Calculated properties

Calculations on Ta2Nb4CN5 (1 0 0) (C2/m) (5.6 Å film) with HSE (remark: doubtful: it includes the strain energy of another functional's geometry) yield a surface energy of 2.71 J m-2.
Calculations on a Si dopant on a P site (site 2 of 2) in Zn2Sn2P3As (C2) (8.33% Si) with r²SCAN yield a computed largest energy gap near the Fermi level of 0.792 eV and a computed energy of the lowest unoccupied state relative to the highest occupied state of 0.000 eV.